DFT results

* barium magnesium selenide BaMg₃Se₄ (space group P3̄m1, #164): r2SCAN ρ 4.58 g/cm³, ΔE vs. competing phases 110 meV atom⁻¹, atomization energy per atom 3.75 eV per atom
* (H₃O)VBr₃ (space group P6₃, #173): r2SCAN+U ρ 3.36 g/cm³, ΔE vs. competing phases 11 meV atom⁻¹
* Sr₂Ag₉Zn₈ intermetallic (space group R3̄m, #166): r2SCAN ρ 7.88 g/cm³, ΔE vs. competing phases 45 meV atom⁻¹, atomization energy per atom 2.30 eV per atom, DOS at the Fermi level 0.30 per eV per atom
* LiMgPtP (space group F-43m): PBE ρ 7.34 g/cm³, atomization energy per atom 3.60 eV per atom, DOS at the Fermi level 0.13 per eV per atom